* NaCl-type cesium iodide, +3% biaxial strain in the (001) plane, other dimensions held: GGA-PBE lowest optical phonon at the zone centre (negative if imaginary) 41.21 cm⁻¹
* B20 nickel monosilicide (space group P2₁3): GGA-PBE lattice constant a 4.523 Å, density 6.230 g/cm³, mean distance to the nearest neighbour 2.369 Å, shortest distance from Si to its first shell of neighbours 2.369 Å, longest distance from Si to its first shell of neighbours 2.452 Å; vs measured: NiSi (B31 (MnP type), Pnma): density = 5.86 g/cm³
* InGaSe2 (space group P4/mmm): GGA-PBEsol volume 22.3 Å³/atom
* tungsten sulfoselenide (WSeS) (space group P-6m2): GFN1-xTB (tight binding) volume 17.9 Å³/atom
* Mg2SnGeO6 (space group R3), +1.6% uniaxial strain along [1-100]: vdW-DF-C09 mean electron mass 0.30 m_e
* Cr1 Ge2 Mo1 Te6, freestanding sheet, +2% biaxial strain in its plane: GGA-PBEsol largest spin moment on one atom 3.284 μB
* Ba1 C1 F2 O3 Zn1 (space group P6₃/m), -1.5% biaxial strain in the (10-10) plane: GGA-PBEsol (remark: doubtful) hole mass (harmonic mean over directions) 6.974 m_e
* NiAu (space group R-3m): GGA-PBE net moment 0.20 μB/atom
* ordered Ga₀.₂₅Al₀.₇₅N (space group Pm), Pm order with 33% unlike pairs: MACE-MPA-0 (machine-learned potential) energy relative to the Pmc21 order with 42% unlike pairs 1.029 meV/atom
* Mo2S3Se, sheet, on the lattice of Sn2S3Se: DFT-LDA mean distance to the nearest neighbour 2.442 Å, height between the outermost atoms 3.195 Å, mean distance from the Mo site to its 6 nearest neighbours 2.505 Å
* Sc6MgCdC2 (space group Fm-3m), +3% biaxial strain in the (001) plane: GGA-PBEsol density of states within about 0.2 eV of the Fermi level 1.154 states/eV per atom, energy relative to the unstrained cell 13.31 meV/atom, mean in-plane stress, positive in tension 4.359 GPa
* Sn2GeSiO8 (space group I-4), -0.75% biaxial strain in the (100) plane: GGA-PBEsol lattice constant c 10.62 Å, density 6.447 g/cm³, mean distance to the nearest neighbour 1.786 Å, shortest distance from Sn to its first shell of neighbours 2.066 Å, longest distance from Sn to its first shell of neighbours 2.247 Å, strain normal to the (100) plane 0.696 %